When MgPt4Ni2Pd2 (space group Imm2) is calculated with DFT-r2SCAN (remark: doubtful), the compression modulus is 189 GPa. When LaIrIn4 (space group #51) is calculated with DFT-PBEsol, the compression modulus is 87 GPa. We ran PET-OMat-S (machine-learned potential) on Rh5Co (space group P-3m1) and found that its compression modulus is 216 GPa. When Mg4TeS3 (space group #8) is calculated with DFT-r2SCAN, the compression modulus is 52 GPa. We ran DFT-PBEsol on TiRh2Si (space group #139) and found that its compression modulus is 240 GPa. We ran DFT-HSE06 on KHI2 (space group #140) and found that its compression modulus is 9 GPa. When PdPt7Sn (space group #44) is calculated with SevenNet-l3i5 (machine-learned potential), the compression modulus is 213 GPa. We ran DFT-r2SCAN on BeZnCd2SeTe3 (space group #8) and found that its compression modulus is 48 GPa. We ran DFT-PBEsol on Rb2K2ZnP2 (space group #160) and found that its compression modulus is 17 GPa. When 9R-barium metagermanate (space group #166) is calculated with SevenNet-0 (machine-learned potential), the compression modulus is 103 GPa. We ran vdW-DF-cx on Ag2CuTaTe4 (space group #111) and found that its compression modulus is 30 GPa. We ran DFT-r2SCAN on CuAuInAlTe4 (space group I-4) and found that its compression modulus is 52 GPa. When Ba2In2Bi2P (space group #12) is calculated with PET-OMAD-S (machine-learned potential), the compression modulus is 32 GPa. When zinc indium selenide (space group #111) is calculated with DFT-r2SCAN, the compression modulus is 41 GPa. We ran PET-OMat-S (machine-learned potential) on WFeIr2 (space group #139) and found that its compression modulus is 210 GPa. When VCr3Al5 (space group Imm2) is calculated with DFT-PBEsol (remark: doubtful: the cells may differ in a second way, such as a distortion that only some of them made, so their differences needn't come from the stated change), the compression modulus is 132 GPa.